{"formula": "Hg2Ce", "sg": "P6/mmm", "xc": "r²SCAN", "ρ [g cm⁻³]": 11.98, "cohesion energy [eV/atom]": 2.14}
{"formula": "Al2LaCa", "sg": "Ama2", "xc": "r²SCAN", "magnetic moment per atom [μ_B/atom]": 0.00}
{"formula": "KCa(CO3)F (potassium calcium fluorocarbonate)", "sg": "P-6m2", "xc": "HSE", "theoretical energy band gap [eV]": 6.09}
{"formula": "Zn3PdRhBa", "sg": "P-6m2", "xc": "r²SCAN", "V/N [Å³ per atom]": 19.2}